Q: What does r2SCAN give for a Zn atom (bonded to 4 O; 2.81 Å from the defect) at an O vacancy holding two H (charge +2; as one H on metal and a hydroxyl; the missing O was bonded to 3 In and 1 Zn; nearest metals In at 2.0 Å, In at 2.3 Å, In at 2.4 Å, Zn at 2.4 Å and Zn at 3.0 Å) in non-crystalline InGaZnO4 (remark: such values missed their lab check; a learned potential made the glass)?
A: The ⁶⁷Zn NQCC (C_Q) is 28.1 MHz and the asymmetry parameter η of the electric field gradient tensor is 0.41.

Q: What does LAK on r2SCAN geometries give for a Zn atom (bonded to 4 O; 2.34 Å from the defect) at interstitial H (charge -1; as a hydroxyl; nearest metals Zn at 2.3 Å, Zn at 2.3 Å, Ga at 2.5 Å, Ga at 2.8 Å and In at 3.0 Å) in amorphous In-Ga-Zn oxide (In:Ga:Zn = 1:1:2) (remark: such values missed their lab check; a learned potential made the glass; metals trap two of the electrons, and in HSE06 such forms are almost never as stable as charge +1)?
A: The ⁶⁷Zn NQCC (C_Q) is 28.0 MHz.

Task: estimate the HSE06 on r2SCAN geometries result for a Zn atom (bonded to 4 O at 1.89 to 2.09 Å) in amorphous indium gallium zinc oxide with an atomic ratio of In:Ga:Zn = 1:3:6 (quenched structure 3, no defects) (remark: such values missed their lab check; a learned potential made the glass).
Answer: ⁶⁷Zn NQCC (C_Q) 30.3 MHz

Task: estimate the LAK on r2SCAN geometries result for a Zn atom (with a share of the trapped electrons; neighbours O at 1.94, 2.02 and 2.26 Å; nearest metal Ga at 2.62 Å; 1.51 Å from the defect) at an O vacancy (charge 0; the missing O was bonded to 1 In, 1 Ga and 1 Zn; nearest metals Ga at 1.4 Å, Zn at 1.5 Å, In at 2.8 Å, Ga at 3.3 Å and Zn at 3.5 Å) in amorphous indium gallium zinc oxide with an atomic ratio of In:Ga:Zn = 1:1:4 (remark: such values missed their lab check; a learned potential made the glass).
Answer: ⁶⁷Zn NQCC (C_Q) 25.4 MHz and asymmetry parameter η of the electric field gradient tensor 0.68

Task: estimate the HSE06 on r2SCAN geometries result for a Zn atom (bonded to 4 O; 3.02 Å from the defect) at interstitial H (charge +1; as a hydroxyl; nearest metals Ga at 2.4 Å, In at 2.6 Å, In at 2.9 Å, Zn at 3.0 Å and Ga at 3.1 Å) in amorphous indium gallium zinc oxide with an atomic ratio of In:Ga:Zn = 2:3:1 (remark: such values missed their lab check; a learned potential made the glass; includes a lasting rearrangement of the glass).
Answer: ⁶⁷Zn NQCC (C_Q) -3.8 MHz

Task: estimate the HSE06 on r2SCAN geometries result for a Zn atom (bonded to 4 O; to 5 O without the defect; 3.04 Å from the defect) at interstitial H (charge +1; as a hydroxyl; nearest metals Zn at 2.4 Å, Zn at 2.5 Å, In at 2.6 Å, Zn at 2.7 Å and Zn at 3.0 Å) in amorphous indium gallium zinc oxide with an atomic ratio of In:Ga:Zn = 1:3:2 (remark: such values missed their lab check; a learned potential made the glass).
Answer: ⁶⁷Zn NQCC (C_Q) -30.0 MHz

Task: estimate the LAK on r2SCAN geometries result for a Zn atom (bonded to 3 O at 1.84 to 1.90 Å) in amorphous Ga-Zn oxide (Ga:Zn = 2:1) (defect-free, quenched sample 2) (remark: such values missed their lab check; a learned potential made the glass).
Answer: ⁶⁷Zn NQCC (C_Q) 62.2 MHz

Task: estimate the r2SCAN result for a Zn atom (bonded to 4 O at 1.92 to 2.00 Å) in amorphous indium gallium zinc oxide with an atomic ratio of In:Ga:Zn = 5:1:3 (quenched structure 3, no defects) (remark: such values missed their lab check; a learned potential made the glass).
Answer: ⁶⁷Zn NQCC (C_Q) 16.2 MHz and asymmetry parameter η of the electric field gradient tensor 0.65

Q: What does r2SCAN give for a Zn atom (bonded to 4 O at 1.94 to 2.09 Å) in amorphous indium gallium zinc oxide with an atomic ratio of In:Ga:Zn = 2:1:2 (quenched structure 1, no defects) (remark: such values missed their lab check; a learned potential made the glass)?
A: The ⁶⁷Zn NQCC (C_Q) is 23.0 MHz and the asymmetry parameter η of the electric field gradient tensor is 0.46.

Q: What does LAK on r2SCAN geometries give for a Zn atom (bonded to 5 O; 2.52 Å from the defect) at interstitial H (charge +1; as a hydroxyl; nearest metals Zn at 2.3 Å, Zn at 2.4 Å, Zn at 2.5 Å, Zn at 2.7 Å and Zn at 2.7 Å) in a-Ga-Zn-O (cation ratio Ga:Zn = 1:5) (remark: such values missed their lab check; a learned potential made the glass; includes a lasting rearrangement of the glass; the sign means little, as η is near 1)?
A: The ⁶⁷Zn NQCC (C_Q) is 7.7 MHz.

Task: estimate the HSE06 on r2SCAN geometries result for a Zn atom (bonded to 4 O; to 5 O without the defect; 2.00 Å from the defect) at an O vacancy (charge +2; the missing O was bonded to 2 In and 2 Zn; nearest metals Zn at 2.0 Å, Zn at 2.4 Å, In at 2.4 Å, In at 2.7 Å and Zn at 3.0 Å) in amorphous In-Ga-Zn oxide (In:Ga:Zn = 5:1:6) (remark: such values missed their lab check; a learned potential made the glass; the sign means little, as η is near 1).
Answer: ⁶⁷Zn NQCC (C_Q) 26.1 MHz

Task: estimate the r2SCAN result for a Zn atom (bonded to 4 O; 2.01 Å from the defect) at an O vacancy (charge +2; the missing O was bonded to 2 Ga and 1 Zn; nearest metals Zn at 2.0 Å, Ga at 2.2 Å, Ga at 2.3 Å, Ga at 2.5 Å and Ga at 3.3 Å) in amorphous In-Ga-Zn oxide (In:Ga:Zn = 2:1:1) (remark: such values missed their lab check; a learned potential made the glass).
Answer: ⁶⁷Zn NQCC (C_Q) 25.3 MHz and asymmetry parameter η of the electric field gradient tensor 0.40